First-principles data

The C–O complex (C_N–O_N) in 2H-AlN (charge -1, spin 1/2, about Cs symmetry, nucleus: Al with 4 N at 1.89 to 1.93 Å, 2.94 Å from the atom with the most spin) was studied in HSE06 (remark: this charge is never the stable one), where its ²⁷Al nuclear quadrupole coupling constant (NQCC) equals -2.74 MHz, its nuclear quadrupole coupling asymmetry η equals 0.62, its net spin within the atom's Voronoi cell equals 0.056 electrons, its l = 0 projected spin population in the atom's PAW sphere equals -0.001 electrons, its p-projected spin magnetization within the atom's PAW sphere equals 0.004 electrons and its d-projected spin magnetization within the atom's PAW sphere equals 0.006 electrons.
Within HSE06, Cl on O's site next to Hf on Al's site in α-Al2O3 in R-3c (charge +1, spin 1/2, about C1 symmetry, nucleus: Al with 6 O at 1.84 to 2.00 Å, 3.48 Å from the atom with the most spin) is found to have a ²⁷Al nuclear quadrupole coupling constant (NQCC) of -4.69 MHz, a nuclear quadrupole coupling asymmetry η of 0.45, a net spin within the atom's Voronoi cell of 0.006 electrons, a l = 0 projected spin population in the atom's PAW sphere of 0.003 electrons, a p-projected spin magnetization within the atom's PAW sphere of 0.003 electrons and a d-projected spin magnetization within the atom's PAW sphere of 0.001 electrons.